Formula  Symmetry  Method  Remark  ΔE vs. I-4m2 order [meV per atom]
tetragonal Hf<sub>4</sub>CN<sub>2</sub>  No. 139  PET-OMat-S (machine-learned potential)  -  5.256
TiMoN  I41md  SevenNet-l3i5 (machine-learned potential)  -  -30.84
orthorhombic ScGeSbTe<sub>4</sub>  No. 67  revPBE  doubtful: it includes the strain energy of another functional's geometry  15.20
orthorhombic In<sub>2</sub>AlSb<sub>3</sub>  No. 21  PET-OMat-S (machine-learned potential)  -  -1.719
Ga3P2As  C222  GFN1-xTB (tight binding)  -  -3.612
orthorhombic In<sub>3</sub>P<sub>2</sub>Sb  No. 20  HSE06+D3(BJ)  doubtful: it includes the strain energy of another functional's geometry  -12.45
orthorhombic InGa<sub>2</sub>N<sub>3</sub>  No. 21  RPBE  doubtful: it includes the strain energy of another functional's geometry  1.461